Computed values

[PBE+D3(BJ)] trigonal TaWSSe3 (space group P3m1): length of lattice vector a = 3.319 angstrom, c-axis lattice parameter = 12.54 angstrom
[DFT (PBE)] rhombohedral CdMnSe2 (space group R3m): length of lattice vector a = 4.294 angstrom, c-axis lattice parameter = 20.85 angstrom, volumetric mass density = 4.869 g/cm³, mean NN distance = 2.581 angstrom, separation of the closest pair of atoms = 2.533 angstrom